Calculated properties

Formula  Case  Functional  Remark  Result
Tl-doped Si3Ge (P-4m2, 6.25% of Ge sites substituted, 7.5×10²⁰ cm⁻³)  neutral dopants arranged periodically in an ordered alloy, fixed undoped r2SCAN cell, without spin-orbit interaction  TASK on r2SCAN geometries  the same calculation in HSE06 missed its lab check  m_opt (pristine host, rigid-band model, equal hole density) 0.315 m₀; unscreened ħω_p (undoped host, rigid bands, same hole concentration) 1.82 eV
2H polytype of WSe2 (P63/mmc) with bromine replacing 6.25% of the selenium (2.0×10²¹ dopant atoms per cm³)  layered bulk, neutral dopants in a periodic supercell, undoped r2SCAN+rVV10 lattice parameters, without SOC  TASK on r2SCAN+rVV10 geometries  the same calculation in HSE06 missed its lab check; the sampled k-points may miss some valleys  electron effective mass from the plasma frequency (undoped host in jellium, same n) 0.636 m₀; unscreened ħω_p (undoped host, same electron count, jellium background) 2.09 eV
InAlP2 (P-4m2) with Si on 6.25% of the Al sites (6.8×10²⁰ cm⁻³)  ordered alloy, periodic array of neutral dopants, at the undoped r2SCAN lattice, no spin-orbit coupling  DFT-r2SCAN  the same calculation in HSE06 missed its lab check  electron optical mass (pristine host, rigid-band model, same carrier concentration) 0.429 m₀; unscreened plasma energy of the undoped host in the rigid-band approximation at the same electron concentration 1.48 eV
α-Ga2O3 (R-3c) with a 6.25% Hf fraction on the Ga sublattice (2.6×10²¹ cm⁻³)  periodically repeated neutral dopants, lattice constants fixed at the undoped r2SCAN values, no SOC  LAK on r2SCAN geometries  the same calculation in HSE06 missed its lab check  electron optical mass (pristine host, rigid-band model, same carrier concentration) 0.533 m₀; unscreened plasma energy of the undoped host in the rigid-band approximation at the same electron concentration 2.59 eV